Simulation summary

When the (1 1 0) face of MgTaRu<sub>2</sub> in Fm-3m (thickness t = 8.8 Å) is calculated with HLE17, the computed energy gap is 0.0 eV.

We ran DFT (PBEsol) on a (100) film of ScRhPtIn (about 11 Å thick, with Cd for the outermost In) and found that its workfunction is 4.1 eV.

We ran HISS on a two-dimensional (2D) nanosheet of Zr<sub>2</sub>TiS<sub>6</sub> in C2/m (thickness 1 layer) and found that its computed energy gap is 1.9 eV.

We ran r2SCAN meta-GGA on Ba substituting for Ca in CaHfPd6 in P4/mmm (1 in 4) and found that its density of states N(E) averaged over approximately E<sub>F</sub> ± 0.4 eV is 0.435 states/eV per atom.

We ran MACE-MPA-0 (machine-learned potential) on MnFe<sub>2</sub>Ni<sub>3</sub> in C2/m and found that its bulk modulus B<sub>0</sub> is 152 GPa.

We ran DFT (PBEsol) on Pb<sub>Sb</sub> in PdSbF<sub>6</sub> in Fm-3m (1 of 4 replaced) and found that its substitution energy is 0.3 eV.

When neutral V<sub>Te</sub> in Hf<sub>6</sub>PtTe<sub>2</sub> in P31m (27-atom supercell) is calculated with r2SCAN meta-GGA, the mean outward displacement of first-shell atoms from the defect site is -0.038 angstrom and the maximum change in position of a host atom is 0.102 angstrom.

When neutral V<sub>Te</sub> in ZrTiSe<sub>3</sub>Te in P3m1 (54-atom supercell) is calculated with r2SCAN+D3(BJ), the mean outward displacement of first-shell atoms from the defect site is 0.289 angstrom and the maximum change in position of a host atom is 0.305 angstrom.

We ran DFT (PBEsol) on Sb<sub>Mo</sub> in Mo<sub>2</sub>GaC MAX phase (1 of 16 replaced) and found that its substitution energy is 4.0 eV.

When neutral V<sub>Al</sub> in PdNi<sub>3</sub>Ga<sub>3</sub>Al in R3 (32-atom supercell, referenced to the pure elements) is calculated with BEEF-vdW (remark: doubtful: it includes the strain energy of another functional's geometry), the ΔE<sub>f</sub> is 2.4 eV.

When In<sub>Ni</sub> in wolframite-type nickel(II) tungstate (1 of 4 replaced) is calculated with r2SCAN+rVV10 (remark: not the ground state), the total spin moment per cell is 5 μB and the largest local spin magnetic moment μ<sub>spin</sub> is 1.600 μB.

We ran DFT (PBEsol) on Ca<sub>2</sub>MgCu<sub>2</sub> in P-3m1 and found that its density of states N(E) averaged over approximately E<sub>F</sub> ± 0.4 eV is 0.680 states/eV per atom.

We ran TASK on a neutral Tl vacancy in Rb2NaTlF6 in Fm-3m (40-atom cell) (remark: doubtful: the cell's symmetry or starting geometry may have kept it from a lower structure) and found that its total spin moment per cell is 3 μB and its largest local spin magnetic moment μ<sub>spin</sub> is 0.404 μB.

We ran r2SCAN meta-GGA on the (11-20) face of Mn<sub>2</sub>ZnC in R3m (thickness t = 5.6 Å) (remark: doubtful) and found that its workfunction is 4.1 eV.

We ran PET-MAD-S 1.6 (machine-learned potential) on RbNa<sub>2</sub>As in Pmmn (remark: doubtful: it relaxed to a cell whose proportions differ from the given one's by over 8%) and found that its atomic volume is 31 Å³/atom.

When In<sub>Zn</sub> in ecandrewsite (zinc metatitanate) (1 of 8 replaced) is calculated with vdW-DF2, the total spin moment per cell is 0.994 μB and the largest local spin magnetic moment μ<sub>spin</sub> is 0.115 μB.

We ran HISS on Ga<sub>Zn</sub> in V<sub>2</sub>Ir<sub>9</sub>Zn in P4/mmm (1 of 4 replaced) and found that its density of states N(E) averaged over approximately E<sub>F</sub> ± 0.4 eV is 0.477 states/eV per atom.

When the (0 0 1) face of titanium aluminide in I4<sub>1</sub>/amd (thickness t = 8.7 Å) is calculated with PET-MAD-S 1.6 (machine-learned potential), the specific surface energy is 1.7 J/m².

We ran r2SCAN meta-GGA on the (1 1 0) face of L21 ZrPd<sub>2</sub>In (thickness t = 4.6 Å) and found that its workfunction is 4.1 eV.

We ran r2SCAN meta-GGA on GaAl<sub>6</sub>As<sub>7</sub> in R3 and found that its computed max. energy gap near E<sub>F</sub> is 1.810 eV and its computed energy gap between occupied and unoccupied states is 1.810 eV.

We ran DFT (PBEsol) on the (110) surface of Fe7Co in Fmmm (4.0 Å film) and found that its mean nearest-neighbour distance is 2.351 angstrom, its z<sub>max</sub> − z<sub>min</sub> of the slab's atomic positions is 3.035 angstrom and its smallest interatomic separation is 2.349 angstrom.

We ran DFT (PBEsol) on Tl<sub>2</sub>VCl<sub>3</sub>F<sub>3</sub> in Fmm2 and found that its atomic volume is 22 Å³/atom.

We ran DFT (PBEsol) on CsRbMgMnF6 in Pmmm (remark: doubtful) and found that its directionally averaged hole effective mass (harmonic mean) is 2.074 m0.

We ran HSE06 hybrid DFT on the (1 0 0) face of BaPdO<sub>3</sub> in C2/m (thickness t = 19.5 Å) and found that its computed energy gap is 3.2 eV.